First-principles data

crystal; symmetry; system; theory; remark; result; measured
TiVS₂; -; slab cut parallel to the (010) plane, ~12 Å thick, indexed on the ordered crystal's axes, outermost Ti replaced by Cr; rVV10; doubtful; vacuum work function 3.76 eV; -
MgSc₄CdAl₂; R-3m; neutral point defect Sc_Cd, 32-atom simulation cell, with respect to the elemental phases; PBE+rVV10L; doubtful: it includes the strain energy of another functional's geometry; defect formation energy 1.08 eV; -
Li₄Zn₄AsP₃; P-43m; -; DFT (PBE); -; incompressibility 61 GPa; -
Cu₂ZnSnS₄; I-42m; point defect Bi_Sn, substitution level 1/4; PBEsol+D3; doubtful: it includes the strain energy of another functional's geometry; energy of substitution 1.22 eV; -
PbSiCTe; R3m; isolated sheet, 1L; HSE06@PBE; doubtful; conduction band minimum below the vacuum level 3.60 eV; -
(010)-oriented InSb surface; Pmmn; 15.0 Å thin film; PET-OMat-S (machine-learned potential); -; E_surf 0.26 J m⁻²; -
(111)-oriented antifluorite Mg₂Ge surface; -; 14.8 Å thin film; DFT (PBE); -; "mean NN distance 2.750 angstrom; film thickness (nucleus to nucleus) 12.60 angstrom; minimum interatomic distance 2.703 angstrom"; -
(110)-oriented HfTiGe₂Si₂ surface; F222; 10.7 Å thin film; r2SCAN+rVV10; -; mean density of states in a window of roughly ±0.2 eV centred on E_F 0.420 states/eV per atom; -
LaYO3; P1; neutral H interstitial, 30-atom cell; DFT (r2SCAN); -; "net spin magnetisation per cell 1 μ_B; largest on-site spin moment 0.046 μ_B"; -
BaMgC2O6; R-3m; -; r2SCAN+D4; -; calculated smallest direct gap 4.807 eV; -
Ag; Fm-3m; (001) surface, 8.0 Å film; EAM (force field); -; E_surf 0.98 J m⁻²; Ag (Fm-3m): mean surface energy = 1.14 J/m² (crystal-vapour)
(010)-oriented SnSi₂Ge₃ surface; Imm2; H-passivated thin film, t = 18.2 Å; PBE0@PBE; -; calculated smallest direct gap 1.744 eV; -
(110)-oriented zinc blende CuCl surface; -; 5.6 Å thin film; DFT (PBEsol); -; conduction band minimum below the vacuum level 3.92 eV; -
Na₂Li₂Ta₃NbO₁₂; R3; -; MACE-MPA-0 (machine-learned potential); -; mean atomic volume 11.8 Å³/atom; -
matlockite-type SrFCl; P4/nmm; (100) surface, 10.4 Å film; DFT (PBE); -; "mean NN distance 2.634 angstrom; film thickness (nucleus to nucleus) 8.818 angstrom; minimum interatomic distance 2.361 angstrom"; -
WMoS₃Te; P3m1; point defect Br_S (site 2 of 3), +3% biaxial strain in the (0001) plane (indexed on the ordered cell), 1 in 12; r2SCAN+rVV10; doubtful: it includes the strain energy of another functional's geometry; energy of substitution 1.58 eV; -
Li₄Ga₄Si₃Ge; P-43m; -; DFT (PBEsol); -; "volumetric mass density 3.774 g/cm^3; mean NN distance 2.542 angstrom; lattice parameter along the a axis 5.886 angstrom; mean nearest-neighbour (NN) distance of silicon for a coordination number of 4 2.542 angstrom; mean nearest-neighbour (NN) distance of germanium for a coordination number of 4 2.569 angstrom"; -
Zn₂SeTe; P3m1; -; WC; doubtful: it includes the strain energy of another functional's geometry; E_form -0.50 eV per atom; -
YInAl₁₀N₁₂; P-1; -; LAK; -; mean atomic volume 9.3 Å³/atom; -
Hf₂ZrC₃; P-3m1; -; DFT (PBE); -; mean density of states in a window of roughly ±0.2 eV centred on E_F 0.143 states/eV per atom; -
(111)-oriented CuAl₃ surface; Pm-3m; 4.5 Å thin film; DFT (PBEsol); -; E_surf 0.97 J m⁻²; -
InS; P6₃/mmc; isolated sheet, 3-layer; PBE+D3(BJ); -; harmonic average of the effective mass of holes over crystal directions 3.521 m0; -
(100)-oriented AlB₂N₂P surface; Imm2; 5.1 Å thin film; PBE+D3; -; conduction band minimum below the vacuum level 4.54 eV; -
PtAuSn8; C222; (100) surface, 6.4 Å film; DFT (r2SCAN); doubtful: the cells may differ in a second way, such as a distortion that only some of them made, so their differences needn't come from the stated change; vacuum work function 4.06 eV; -